wurtzite GaN co-doped with Sr (4.17% of cation sites) and Zr (4.17% of cation sites), stress-free, one quasi-random Ga44Sr2Zr2N48 cell / DFT-LDA (remark: the same calculation in r2SCAN+rVV10 missed its lab check) / high-frequency relative permittivity ε∞ perpendicular to c 5.95 / optical dielectric constant along the c-axis 6.14